When the Cᵢ–Oᵢ center in 4H-SiC (4H polytype, charge +1, Cs symmetry) is calculated with RPBE at r²SCAN's lattice, the mean C–C distance (defect C to 2 neighbours) is 1.457 Å and the length of the defect's O-C bond is 1.472 Å.
We ran r2SCAN meta-GGA on the point defect Clᵢ in Al₃Hf (No. 139) (D022 structure) (remark: a host atom left its site as it relaxed) and found that its defect relaxation volume (256-site supercell) is 20.8 Å³ and its d_min(defect–Al) is 2.54 Å.
When C on O's site in hexagonal La2O3 (P-3m1) (in its lowest form at each charge) is calculated with HSE06 hybrid DFT (remark: not checked against measurements), the relaxation volume ΔV_rel of the 0 charge state is 7.7 Å³.
When an O atom (bonded to 3 Ga; 2.51 Å from the defect) at an O vacancy holding two H (charge 0; as two H on metals; the missing O was bonded to 1 In and 3 Ga; nearest metals Ga at 2.1 Å, Ga at 2.1 Å, In at 2.3 Å, Ga at 2.8 Å and In at 3.5 Å) in non-crystalline In-Ga oxide of metal composition In:Ga = 1:5 is calculated with r2SCAN meta-GGA (remark: such values missed their lab check; a learned potential made the glass), the oxygen-17 quadrupolar coupling C_Q is 4.95 MHz and the quadrupolar asymmetry parameter η_Q is 0.75.
We ran r²SCAN+rVV10 on the reaction Br* + H* → HBr (ligand's removal by adsorbed hydrogen; following HBr → Br* + H*) on unpassivated Ir(111) surface (1.02 nm² cell) and found that its zero-point energy correction to the activation energy is -0.06 eV and its ΔZPE of reaction (to separated products) is -0.05 eV.
We ran DD-r²SCAN + one-dimensional multiphonon theory with HSE06 coupling on the point defect Li_Zr in baddeleyite (ZrO₂) (net spin 1 μB at charge -2 and 0 μB at charge -3) (remark: one charge is never the lowest (negative U); the host also self-traps holes; from an extrapolated curve; near or past the s-wave limit, so it only shows fast capture; such values missed their lab check badly, and real capture can be far faster) and found that its direct NMP hole capture cross section, 300 K, charge state -3 is 1.5e-12 cm².
We ran PBEsol + Boltzmann transport with electron-phonon scattering on Pt₂CuIn (No. 123) (remark: the same calculation in r2SCAN missed its lab check) and found that its electron-phonon resistivity at 295 K along [100] is 8.83 uOhm cm, its electron-phonon resistivity at 295 K along [001] is 5.37 uOhm cm, its electron-phonon resistivity ρ_e-ph at 295 K (inverse of the orientationally averaged conductivity) is 7.27 uOhm cm and its electron mean free path λ at 295 K, from the ρλ product and the phonon-limited resistivity is 21.1 nm.
When InGaZnO4 (R3m) with Nb on 25% of the Ga sites (3.1×10²¹ cm⁻³) (crystal with Ga and Zn in separate layers, periodic array of neutral dopants, at the undoped r2SCAN lattice, site symmetry m, no spin-orbit coupling) is calculated with r2SCAN meta-GGA (remark: not checked against measurements; another form is close in energy, and other methods may prefer it; dopant states pin the Fermi level, so the carrier count is an estimate), the mean energy of the lowest majority-spin Nb d level in the conduction band (above the valence band edge) is 2.85 eV, the bottom of the lowest majority-spin Nb d level in the conduction band (above the valence band edge) is 2.77 eV, the top of the lowest majority-spin Nb d level in the conduction band (above the valence band edge) is 2.95 eV, the degree of filling of the lowest majority-spin niobium d impurity level in the conduction band is 100 % and the share on Nb of the lowest majority-spin Nb d level in the conduction band is 75 %.
When the gas-phase reaction InMe3 + NH3 → InMe2(NH2) + CH4 is calculated with CCSD(T)//PBE0-D3(BJ) (remark: not checked against measurements), the enthalpy of reaction at 298 K is -47.0 kJ/mol.
We ran r²SCAN+rVV10 on a surface W atom (bonded to H and 10 W; level with the adsorbate-free surface's top heavy atom) beside reacted B2H6 (split into BH3 (on W), BH2 (on W) and H (on W)) on W(110) (clean surface) (coverage 0.88 per nm²) (remark: other products may be lower) and found that its tungsten–hydrogen bond length is 1.94 Å, its d_min(W–W) is 2.68 Å and its maximum bond distance r_max(W–W) is 3.16 Å.
We ran a mean-field microkinetic model on RPBE//rev-vdW-DF2 (worse than guessing on published processes) on molybdenum thermal ALD on the Mo(110) surface by alternating MoI₄ and (CH₃)₃CNH₂ pulses (doses: 10 Pa for 2 s then 100 Pa for 10 s, with 5 s purges) (remark: this model missed its lab check; no growth of Mo; that may be false, as this functional puts deposition too far uphill) and found that its net Mo GPC at 100 °C is 0.0054 atoms/nm².
We ran r²SCAN+rVV10 on an epitaxial Zr film lattice-matched in plane to the bare TiN(100) substrate (2 monolayers) and found that its electron work function is 4.14 eV, its d_min(first layer–N_sub) is 2.28 Å, its surface-layer spin moment per atom, magnitude, from Hirshfeld analysis is 0.48 μ_B and its surface-layer d-band centre with respect to the Fermi level is 1.59 eV.
We ran r2SCAN meta-GGA on Si₃N₄ (No. 176) (β-Si3N4-type structure, in biaxial tension in (0001), equal strains in the plane, free along its normal) and found that its strain energy at 0.8% biaxial strain is 2.4 meV per atom, its strain energy at 2% biaxial strain is 15.0 meV per atom, its strain energy at 4% biaxial strain is 58.4 meV per atom, its strain energy at 6% biaxial strain is 127.5 meV per atom, its strain energy at 8% biaxial strain is 218.6 meV per atom and its strain energy at 10% biaxial strain is 327.9 meV per atom.
We ran r²SCAN+rVV10 on the reaction Si-N + CH3OH → Si-OCH3 + H-N of one molecule with one Si-N bond in Si₄₄N₆₂H₂₆ model of a-SiN:H with 20% hydrogen content (at one 1.79 Å bond picked for a low transition state and for a low product, with the attacked Si bonded to 1 H and 3 N, and the leaving N to 1 H and 2 Si at angles of 109° and 136° to the bond, with the molecule beside it, before it reacts) (remark: the glass is a bond-switching model) and found that its Bader atomic charge Q of the attacked silicon centre is 3.04 e, its q_Bader(leaving N) is -1.90 e, its QTAIM charge of the molecule's O atom is -1.34 e and its Bader charge on the transferred H atom is 0.66 e.
We ran HSE06 hybrid DFT on N on O's site in amorphous InGaZnO4 (at an O site originally bonded to In at 2.06 Å, Zn at 2.16 Å, In at 2.21 Å, In at 2.24 Å) (remark: a learned potential made the glass; not checked against measurements, and a related check on crystals missed; a single hole may be bound too weakly; one site in one model; includes a lasting rearrangement of the glass) and found that its effective electron correlation energy (U) is 0.51 eV.
We ran LAK on r²SCAN geometries on an O atom (bonded to 2 Ga and 1 Zn at 1.84 to 2.05 Å) in amorphous In-Ga-Zn oxide (In:Ga:Zn = 1:3:2) (defect-free, quenched sample 4) (remark: such values missed their lab check; a learned potential made the glass) and found that its oxygen-17 quadrupolar coupling C_Q is 5.96 MHz.
We ran r²SCAN-D4//ωB97X-D3(BJ) on gaseous IrS2⁻ (singlet, anion of: iridium disulfide) and found that its electronic energy difference (triplet minus singlet) is 0.46 eV.
We ran HISS on an O vacancy in amorphous In-Ga oxide (In:Ga = 1:2) (180-atom sample no. 3, Fermi level at the conduction band minimum, against ½O2) (remark: a learned potential made the glass; not checked against measurements) and found that its formation energy E^f[X^q] of the lowest-energy site, q = +2 is 3.61 eV and its formation energy E^f[X^q] of the lowest-energy site, q = 0 is 3.26 eV.
We ran ωB97M-V//r²SCAN+rVV10 on the reaction CH3* + H* → CH4(g) (recombinative desorption) at two neighbouring top atoms (Sc-CH3 and Ga-H) on GaN(0001) with co-adsorbed H on surrounding sites (H on three top atoms in four, 1.05 nm² cell) (remark: r2SCAN+rVV10 missed its lab check on barriers) and found that its energy barrier is 1.76 eV.
We ran rev-vdW-DF2 on HfCl₂ adsorbed on the Si-terminated HfSi(210) surface (b < c < a) and found that its nearest-neighbour Hf_ads–Si_surf distance is 2.54 Å, its shortest Hf(adsorbate)–Hf(surface) bond length is 3.06 Å, its nearest-neighbour Cl_ads–Hf_surf distance is 2.68 Å and its maximum Hf-Cl bond length within the adsorbate is 2.44 Å.
We ran rev-vdW-DF2//r²SCAN+rVV10 on the reaction O-[C4H12NSi]* + MoO2Br2 → O-MoOBr2(O[C4H12NSi])* at a full inhibitor layer of bis(dimethylamino)dimethylsilane (bound by SiMe2(NMe2)2 + H* → SiC4H12N* + C2H7N; 2.1 per nm²), less one molecule per cell, on a-SiO₂ with an OH site density of 4.1 sites/nm² (1.45 nm² cell) (remark: not checked against measurements; an unconfirmed saddle; one patch of a glass that a learned potential made; the reference layer relaxed to a lower form; the slab has a lower form) and found that its ΔE_TS (vs. separated reactants) is 1.08 eV and its activation barrier from the adsorbed state is 1.70 eV.
We ran r²SCAN+rVV10 on the reaction Al-O + H2S → Al-SH + H-O of one molecule with one Al-O bond in amorphous Al2O3 (at one 1.77 Å bond picked for a low transition state, with the attacked Al bonded to 4 O, and the leaving O to 3 Al at angles of 91° and 138° to the bond) (remark: this method missed its lab check on reaction energies; a learned potential made the glass; other bonds change too; the search is unsure in glasses with a metal; the attacked bond doesn't fully break) and found that its ΔG_rxn (25 °C, each gas at 1 bar) is 1.09 eV, its ΔG_rxn (400 °C, each gas at 1 bar) is 1.76 eV and its ΔG_rxn (900 °C, each gas at 1 bar) is 2.62 eV.
We ran ωB97X-D3(BJ) on the ligand-exchange pathway from TaI₅ + Al(C₂H₅)₃ to Ta(C₂H₅)I₄ + Al(C₂H₅)₂I in the gas phase and found that its length of the reacting Ta–I bond in the first reactant is 2.61 Å, its first-reactant Mayer bond order for the Ta–I bond that undergoes reaction is 1.26, its first reactant's Hirshfeld charge on tantalum is 0.34 e, its length of the aluminum–carbon bond that reacts in the second reactant is 1.96 Å, its Mayer bond order of the reacting Al-C bond in the second reactant is 1.03 and its Hirshfeld charge on Al in the second reactant is 0.57 e.
When the gas-phase dissociative electron attachment e⁻ + GeMe2Et → GeMeEt + CH3⁻ is calculated with PBE0-D3(BJ)//ωB97X-D3(BJ) (remark: not checked against measurements), the thermodynamic energy threshold E_thr at 0 K is 2.20 eV.
When WSi₂ (No. 139) (C11b structure, under a constant hydrostatic tension of 2 GPa, in tension along [001], other stresses relaxed, stress and strain counted from the hydrostatic state) is calculated with r2SCAN meta-GGA, the deformation enthalpy at 1% elongation is 2.2 meV per atom, the deformation enthalpy at 2.5% elongation is 13.1 meV per atom, the deformation enthalpy at 5% elongation is 48.4 meV per atom and the deformation enthalpy at 7.5% elongation is 100.0 meV per atom.
When Cl at the coincidence interface of Rh(111) with Si-terminated 3C-SiC(111) (most stable site, one solute atom per 0.75 nm², matched at 4:3 surface cells, rotated by 30°, SiC strained by 0.7% and 0.7%) is calculated with r2SCAN meta-GGA (remark: an idealized interface, with no sites tried inside the SiC), the nearest Si neighbour distance from the Cl solute is 2.16 Å, the nearest Rh neighbour distance from the Cl solute is 2.35 Å, the atoms-in-molecules (AIM) charge of the Cl solute atom is -0.68 e, the Hirshfeld spin moment of the Cl solute is 0.00 μ_B and the site volume of the Cl solute from Voronoi tessellation is 15.3 Å³.
We ran PBEsol ΔSCF on HSE06 geometries on an O atom (bonded to 2 Si at 1.62 to 1.64 Å with an angle of 144°; 3.5 Å from the defect's centre; 2.8 Å into the Si from the interface) at a regular Si-Si bond with added H (charge 0; spin moment 1 μB; 1.8 Å into the Si from the interface) in a stack of SiO₂ on (001) silicon (model 2) (remark: atoms' shifts narrowly missed their lab check; one small model of the interface; atoms move off their sites; the passivant doesn't stay bonded at the defect; the named bond stays whole, and another breaks; includes this model's interface dipole) and found that its O 1s initial-state shift with respect to the average binding energy in the interior of the amorphous SiO₂ without the defect is -0.12 eV and its core-hole relaxation contribution to the O 1s chemical shift vs. the defect-free a-SiO₂ interior average is -1.46 eV.
We ran PBE0-D3(BJ)/SMD//B3LYP-D4 on the aqueous reaction H3PO4 + [Ga(OH)3(NH2)]⁻ → NH3 + [P(O)(OH)2(OGa(OH)3)]⁻ (undissociated molecules at 1 mol/L in pure water, no explicit solvent) (remark: checked against only a few measurements) and found that its ΔG of reaction (25 °C) is -106.7 kJ/mol.
We ran HSE06 hybrid DFT on the point defect Ge_N in GaN (charge 0, spin 1/2, about C1 symmetry, nucleus: Ga with 4 N at 1.93 to 1.95 Å, 5.0 Å from the atom with the most spin) (remark: the isotropic part lacks core polarization) and found that its ⁶⁹Ga principal hyperfine coupling constant (smallest in magnitude) is 21.0 MHz, its ⁶⁹Ga principal hyperfine coupling constant (second largest in magnitude) is 21.9 MHz and its ⁶⁹Ga principal hyperfine coupling constant (largest in magnitude) is 31.8 MHz.
When the point defect Re_Al in AlN (in its lowest form at each charge) is calculated with HSE06 hybrid DFT (remark: not checked against measurements), the lowest eigenvalue of the elastic dipole tensor in charge state +2, with the Fermi level at the VBM (positive for lattice expansion) is 2.2 eV, the second-largest principal value of the elastic dipole tensor P_ij at q = +2 with the Fermi level at the valence band edge (positive sign for expansion) is 2.2 eV and the largest eigenvalue of the defect force-dipole tensor at charge +2, with the Fermi level at the valence band edge (positive when the defect expands the lattice) is 13.7 eV.
We ran r2SCAN meta-GGA on the Al_Y–Si_Y center in cubic Y₂O₃ (charge -1, C1 symmetry, local vibrational mode: the 5th highest of 5 found about its light atoms, mostly of atoms other than the defect's Si and Al) (remark: its lab check passed, but had no case like this; the structure may be metastable in r2SCAN; may lie within the host's longitudinal optical band) and found that its vibrational frequency in the harmonic approximation is 630 cm-1.
When Si3Ge (P-4m2) with Te on 12.5% of the Ge sites (1.5×10²¹ cm⁻³) (ordered alloy, periodic array of neutral dopants, at the undoped r2SCAN lattice, no spin-orbit coupling) is calculated with LAK on r²SCAN geometries (remark: not checked against measurements), the E(lowest split CBM level, doped) − E_CBM(undoped) is -0.575 eV, the unfolded spectral weight of the lowest component of the split conduction band minimum is 76 %, the E(2nd-lowest split CBM level, doped) − E_CBM(undoped) is 0.225 eV and the unfolded spectral weight of the second-lowest component of the split conduction band minimum is 19 %.